niccolite (nickel arsenide), (0001)-plane biaxial strain: -3% by DFT (PBEsol) → theoretical energy gap 0.0 eV; vs experiment: unstrained NiAs (niccolite, P63/mmc): band gap = 0 eV (metallic, no gap)
Al2InSb3 in P3m1, at 1.5 gigapascals by HSEsol → theoretical energy gap 1.5 eV